First-principles data

[r2SCAN] PdRu2O6 (space group P321): states at the Fermi level per eV per atom of its element (Pd 4d) = 0.22, states at the Fermi level per eV per atom of its element (Ru 4d) = 0.80, states at the Fermi level per eV per atom of its element (O 2p) = 0.18
[r²SCAN+rVV10] monoclinic ZnScInTe3 (space group P2_1/m, No. 11): formation energy = -0.8 eV per atom
[r²SCAN+U+rVV10] Ag2CoI4 (space group I-42m): formation energy = -0.3 eV per atom
[r²SCAN+rVV10 shifted to the HSE06 gap] rhombohedral PbBi2Se2S2 (space group R-3m, No. 166): refractive index at 589 nm (across c) = 5.11, refractive index at 589 nm (along c) = 4.30